DFT results

- amorphous In-Ga-Zn oxide (In:Ga:Zn = 1:3:6), O atom (bonded to 1 In and 3 Zn; 3.13 Å from the defect) at an O vacancy holding one H (charge -1; as H on metal; the missing O was bonded to 1 Ga and 3 Zn; nearest metals Ga at 1.8 Å, Zn at 1.9 Å, Zn at 2.2 Å, Zn at 2.6 Å and Zn at 3.3 Å): LAK on r2SCAN geometries (remark: such values missed their lab check; a learned potential made the glass; metals trap two of the electrons, and in HSE06 such forms are almost never as stable as charge +1) ¹⁷O quadrupolar coupling constant C_Q -2.19 MHz
- amorphous mixed oxide of indium, gallium and zinc in the atomic proportions 2:1:1, O atom (bonded to 1 In, 1 Ga and 1 Zn; 4.00 Å from the defect) at interstitial H (charge -1; as a hydroxyl; nearest metals Zn at 2.4 Å, Zn at 2.5 Å, In at 2.6 Å, In at 2.8 Å and In at 3.0 Å): LAK on r2SCAN geometries (remark: such values missed their lab check; a learned potential made the glass; metals trap two of the electrons, and in HSE06 such forms are almost never as stable as charge +1) ¹⁷O quadrupolar coupling constant C_Q 4.43 MHz
- amorphous InGaZnO4, O atom (bonded to 1 In, 1 Ga and 1 Zn; 3.98 Å from the defect) at an O vacancy holding one H (charge -1; as H on metal; the missing O was bonded to 1 In, 1 Ga and 1 Zn; nearest metals Ga at 1.4 Å, In at 1.7 Å, Zn at 2.2 Å, Zn at 3.3 Å and In at 3.5 Å): r2SCAN (remark: such values missed their lab check; a learned potential made the glass; metals trap two of the electrons, and in HSE06 such forms are almost never as stable as charge +1) ¹⁷O quadrupolar coupling constant C_Q 5.76 MHz, asymmetry ηQ of the quadrupole coupling tensor 0.41
- amorphous Ga-Zn-O with Ga:Zn = 1:5, O atom (bonded to 1 Ga and 3 Zn; 3.56 Å from the defect) at an O vacancy (charge 0; the missing O was bonded to 4 Zn; nearest metals Zn at 1.6 Å, Zn at 1.7 Å, Zn at 1.7 Å, Zn at 1.9 Å and Zn at 3.7 Å): HSE06 on r2SCAN geometries (remark: such values missed their lab check; a learned potential made the glass) ¹⁷O quadrupolar coupling constant C_Q -3.13 MHz
- amorphous mixed oxide of indium, gallium and zinc in the atomic proportions 5:1:6, O atom (neighbours In at 2.02 Å (which has 5 O), In at 2.19 Å (6 O), In at 2.20 Å (7 O); 2.93 Å from the defect) at an O vacancy (charge +2; the missing O was bonded to 1 In and 3 Zn; nearest metals Zn at 1.8 Å, Zn at 2.4 Å, Zn at 2.5 Å, Zn at 2.9 Å and In at 3.2 Å): LAK on r2SCAN geometries (remark: such values missed their lab check; a learned potential made the glass) ¹⁷O quadrupolar coupling constant C_Q 5.29 MHz, asymmetry ηQ of the quadrupole coupling tensor 0.53
- amorphous In-Zn-O with In:Zn = 1:3, O atom (bonded to 2 In and 2 Zn; 3.87 Å from the defect) at an O vacancy holding two H (charge 0; as two H on metals; the missing O was bonded to 1 In and 3 Zn; nearest metals Zn at 1.9 Å, Zn at 2.1 Å, Zn at 2.2 Å, In at 2.3 Å and Zn at 3.0 Å): LAK on r2SCAN geometries (remark: such values missed their lab check; a learned potential made the glass) ¹⁷O quadrupolar coupling constant C_Q 3.26 MHz
- amorphous mixed oxide of indium, gallium and zinc in the atomic proportions 4:2:3, O atom (bonded to 1 In, 1 Ga and 1 Zn; 3.32 Å from the defect) at an O vacancy holding one H (charge +1; as H on metal; the missing O was bonded to 1 In, 1 Ga and 1 Zn; nearest metals Ga at 1.8 Å, In at 2.1 Å, Zn at 2.4 Å, In at 3.2 Å and Zn at 3.3 Å): LAK on r2SCAN geometries (remark: such values missed their lab check; a learned potential made the glass) ¹⁷O quadrupolar coupling constant C_Q 2.20 MHz
- amorphous mixed oxide of indium, gallium and zinc in the atomic proportions 2:1:3, O atom (bonded to 2 In and 1 Zn; 2.36 Å from the defect) at interstitial H (charge +1; as a hydroxyl; nearest metals In at 2.3 Å, Zn at 2.5 Å, In at 2.6 Å, Zn at 3.0 Å and In at 3.1 Å): r2SCAN (remark: such values missed their lab check; a learned potential made the glass) ¹⁷O quadrupolar coupling constant C_Q 4.62 MHz, asymmetry ηQ of the quadrupole coupling tensor 0.45
- amorphous mixed oxide of indium, gallium and zinc in the atomic proportions 1:1:4, O atom (bonded to 1 In and 3 Zn; 3.65 Å from the defect) at an O vacancy holding one H (charge -1; as H on metal; the missing O was bonded to 4 Zn; nearest metals Zn at 1.1 Å, Zn at 1.6 Å, Zn at 2.2 Å, Zn at 3.2 Å and Zn at 3.3 Å): HSE06 on r2SCAN geometries (remark: such values missed their lab check; a learned potential made the glass; metals trap two of the electrons, and in HSE06 such forms are almost never as stable as charge +1; includes a lasting rearrangement of the glass) ¹⁷O quadrupolar coupling constant C_Q 1.81 MHz
- amorphous In-Ga-O with In:Ga = 1:1, O atom (bonded to 3 In and 1 Ga; 2.66 Å from the defect) at an O vacancy (charge +2; the missing O was bonded to 3 In; nearest metals In at 1.9 Å, In at 2.3 Å, In at 2.4 Å, In at 3.1 Å and Ga at 3.2 Å): r2SCAN (remark: such values missed their lab check; a learned potential made the glass) ¹⁷O quadrupolar coupling constant C_Q 1.42 MHz, asymmetry ηQ of the quadrupole coupling tensor 0.40
- amorphous mixed oxide of indium, gallium and zinc in the atomic proportions 2:2:1, O atom (bonded to 1 In and 2 Ga at 1.85 to 2.42 Å), quenched structure 8, no defects: HSE06 on r2SCAN geometries (remark: such values missed their lab check; a learned potential made the glass) ¹⁷O quadrupolar coupling constant C_Q 3.51 MHz
- amorphous In-Zn-O with In:Zn = 1:5, O atom (bonded to 4 Zn; 2.59 Å from the defect) at interstitial H (charge -1; as a hydroxyl; nearest metals Zn at 2.4 Å, Zn at 2.4 Å, Zn at 2.6 Å, Zn at 2.8 Å and Zn at 2.9 Å): HSE06 on r2SCAN geometries (remark: such values missed their lab check; a learned potential made the glass; it may ionize in a larger cell; metals trap two of the electrons, and in HSE06 such forms are almost never as stable as charge +1; includes a lasting rearrangement of the glass) ¹⁷O quadrupolar coupling constant C_Q 2.86 MHz
- amorphous mixed oxide of indium, gallium and zinc in the atomic proportions 10:1:1, O atom (bonded to 4 In at 2.16 to 2.29 Å), quenched structure 3, no defects: r2SCAN with semicore states (remark: such values missed their lab check; a learned potential made the glass) ¹⁷O quadrupolar coupling constant C_Q -2.39 MHz
- amorphous Ga-Zn-O with Ga:Zn = 2:1, O atom (bonded to 1 Ga and 2 Zn; 2.25 Å from the defect) at an O vacancy holding one H (charge -1; as H on metal; the missing O was bonded to 2 Ga and 1 Zn; nearest metals Ga at 1.4 Å, Zn at 1.5 Å, Ga at 2.1 Å, Zn at 3.1 Å and Ga at 3.3 Å): r2SCAN (remark: such values missed their lab check; a learned potential made the glass; metals trap two of the electrons, and in HSE06 such forms are almost never as stable as charge +1) ¹⁷O quadrupolar coupling constant C_Q 4.53 MHz, asymmetry ηQ of the quadrupole coupling tensor 0.60
- amorphous In-Zn oxide (In:Zn = 2:1), O atom (bonded to 3 In and 1 Zn; 3.93 Å from the defect) at an O vacancy (charge +2; the missing O was bonded to 1 In and 3 Zn; nearest metals Zn at 2.0 Å, Zn at 2.0 Å, Zn at 2.3 Å, In at 2.7 Å and In at 3.3 Å): r2SCAN (remark: such values missed their lab check; a learned potential made the glass) ¹⁷O quadrupolar coupling constant C_Q -2.94 MHz, asymmetry ηQ of the quadrupole coupling tensor 0.28
- amorphous In-Ga-O with In:Ga = 3:1, O atom (bonded to 3 In and 1 Ga at 1.86 to 2.26 Å), quenched structure 2, no defects: r2SCAN (remark: such values missed their lab check; a learned potential made the glass) ¹⁷O quadrupolar coupling constant C_Q -2.29 MHz, asymmetry ηQ of the quadrupole coupling tensor 0.67
- amorphous In-Ga-O with In:Ga = 1:2, O atom (bonded to 1 In and 2 Ga at 1.83 to 2.12 Å), quenched structure 1, no defects: r2SCAN with semicore states (remark: such values missed their lab check; a learned potential made the glass) ¹⁷O quadrupolar coupling constant C_Q 5.98 MHz
- amorphous mixed oxide of indium, gallium and zinc in the atomic proportions 5:1:3, O atom (bonded to 3 In; 3.47 Å from the defect) at an O vacancy (charge 0; the missing O was bonded to 3 In; nearest metals In at 2.0 Å, Zn at 2.2 Å, In at 2.4 Å, In at 2.5 Å and In at 2.9 Å): r2SCAN (remark: such values missed their lab check; a learned potential made the glass; the structure isn't a minimum in HSE06; it may ionize in a larger cell) ¹⁷O quadrupolar coupling constant C_Q 4.61 MHz, asymmetry ηQ of the quadrupole coupling tensor 0.25
- amorphous In-Zn-O with In:Zn = 1:1, O atom (neighbours Zn at 1.91 Å (which has 4 O), Zn at 1.97 Å (4 O), Zn at 2.07 Å (4 O), In at 2.20 Å (5 O); 2.55 Å from the defect) at interstitial H (charge -1; as H on metal; nearest metals Zn at 1.7 Å, In at 1.8 Å, Zn at 2.5 Å, In at 2.8 Å and Zn at 3.3 Å): r2SCAN (remark: such values missed their lab check; a learned potential made the glass; usually not the lowest form at this charge) ¹⁷O quadrupolar coupling constant C_Q -2.59 MHz, asymmetry ηQ of the quadrupole coupling tensor 0.36
- amorphous mixed oxide of indium, gallium and zinc in the atomic proportions 4:1:1, O atom (bonded to 4 In; 2.70 Å from the defect) at an O vacancy holding one H (charge +1; as H on metal; the missing O was bonded to 3 In and 1 Ga; nearest metals In at 2.2 Å, In at 2.2 Å, In at 2.3 Å, Ga at 2.4 Å and In at 3.1 Å): r2SCAN (remark: such values missed their lab check; a learned potential made the glass) ¹⁷O quadrupolar coupling constant C_Q -2.28 MHz, asymmetry ηQ of the quadrupole coupling tensor 0.51
- amorphous mixed oxide of indium, gallium and zinc in the atomic proportions 3:1:2, O atom (bonded to 1 In, 1 Ga and 1 Zn at 1.83 to 2.07 Å), quenched structure 1, no defects: HSE06 on r2SCAN geometries (remark: such values missed their lab check; a learned potential made the glass) ¹⁷O quadrupolar coupling constant C_Q 5.17 MHz
- amorphous mixed oxide of indium, gallium and zinc in the atomic proportions 3:2:1, O atom (bonded to 2 In, 1 Ga and 1 Zn; 2.69 Å from the defect) at interstitial H (charge +1; as a hydroxyl; nearest metals Ga at 2.4 Å, In at 2.6 Å, In at 2.9 Å, In at 2.9 Å and In at 3.1 Å): LAK on r2SCAN geometries (remark: such values missed their lab check; a learned potential made the glass; includes a lasting rearrangement of the glass; the sign means little, as η is near 1) ¹⁷O quadrupolar coupling constant C_Q -2.48 MHz
- amorphous In-Ga-Zn oxide (In:Ga:Zn = 1:2:1), O atom (bonded to 1 In, 1 Ga and 2 Zn; 3.50 Å from the defect) at an O vacancy (charge +2; the missing O was bonded to 2 Ga and 1 Zn; nearest metals Zn at 2.2 Å, Ga at 2.3 Å, Ga at 2.6 Å, Zn at 3.3 Å and Zn at 3.5 Å): HSE06 on r2SCAN geometries (remark: such values missed their lab check; a learned potential made the glass; the sign means little, as η is near 1) ¹⁷O quadrupolar coupling constant C_Q 1.94 MHz
- amorphous form of In2O3, O atom (bonded to 4 In; to 3 In without the defect; 2.83 Å from the defect) at an O vacancy holding one H (charge -1; as H on metal; the missing O was bonded to 3 In; nearest metals In at 2.1 Å, In at 2.4 Å, In at 2.5 Å, In at 3.2 Å and In at 3.6 Å): HSE06 on r2SCAN geometries (remark: such values missed their lab check; a learned potential made the glass; it may ionize in a larger cell; metals trap two of the electrons, and in HSE06 such forms are almost never as stable as charge +1; includes a lasting rearrangement of the glass) ¹⁷O quadrupolar coupling constant C_Q 3.50 MHz
- amorphous Ga-Zn oxide (Ga:Zn = 1:1), O atom (bonded to 1 Ga and 3 Zn; 2.89 Å from the defect) at an O vacancy (charge 0; the missing O was bonded to 3 Ga; nearest metals Ga at 1.5 Å, Ga at 1.7 Å, Ga at 2.7 Å, Zn at 3.1 Å and Zn at 3.2 Å): r2SCAN (remark: such values missed their lab check; a learned potential made the glass) ¹⁷O quadrupolar coupling constant C_Q 2.79 MHz, asymmetry ηQ of the quadrupole coupling tensor 0.78
- amorphous In-Ga-Zn oxide (In:Ga:Zn = 1:4:1), O atom (bonded to 2 Ga and 1 Zn; 3.32 Å from the defect) at an O vacancy (charge 0; the missing O was bonded to 3 Ga; nearest metals Ga at 1.5 Å, Ga at 1.7 Å, Ga at 2.3 Å, Ga at 3.1 Å and Zn at 3.1 Å): r2SCAN (remark: such values missed their lab check; a learned potential made the glass) ¹⁷O quadrupolar coupling constant C_Q 5.48 MHz, asymmetry ηQ of the quadrupole coupling tensor 0.66
- amorphous In-Ga-Zn oxide (In:Ga:Zn = 2:1:2), O atom (bonded to 3 In and 1 Ga at 1.87 to 2.60 Å), defect-free, quenched sample 2: r2SCAN (remark: such values missed their lab check; a learned potential made the glass) ¹⁷O quadrupolar coupling constant C_Q 2.43 MHz, asymmetry ηQ of the quadrupole coupling tensor 0.60
- amorphous Ga2O3, O atom (bonded to 3 Ga; 2.63 Å from the defect) at an O vacancy holding two H (charge +2; as one H on metal and a hydroxyl; the missing O was bonded to 4 Ga; nearest metals Ga at 1.8 Å, Ga at 2.1 Å, Ga at 2.2 Å, Ga at 2.4 Å and Ga at 3.3 Å): LAK on r2SCAN geometries (remark: such values missed their lab check; a learned potential made the glass) ¹⁷O quadrupolar coupling constant C_Q 5.86 MHz
- amorphous mixed oxide of indium, gallium and zinc in the atomic proportions 1:1:2, O atom (bonded to 2 In and 2 Zn; 3.07 Å from the defect) at an O vacancy holding one H (charge +1; as H on metal; the missing O was bonded to 2 In and 2 Zn; nearest metals Zn at 1.9 Å, In at 2.1 Å, In at 2.5 Å, Zn at 3.0 Å and Ga at 3.4 Å): LAK on r2SCAN geometries (remark: such values missed their lab check; a learned potential made the glass) ¹⁷O quadrupolar coupling constant C_Q -2.24 MHz
- amorphous In-Zn-O with In:Zn = 1:2, O atom (bonded to 2 In and 1 Zn; 3.98 Å from the defect) at an O vacancy (charge 0; the missing O was bonded to 1 In and 3 Zn; nearest metals In at 1.9 Å, Zn at 2.0 Å, Zn at 2.5 Å, Zn at 2.6 Å and Zn at 3.3 Å): LAK on r2SCAN geometries (remark: such values missed their lab check; a learned potential made the glass; the structure isn't a minimum in HSE06; includes a lasting rearrangement of the glass) ¹⁷O quadrupolar coupling constant C_Q 4.81 MHz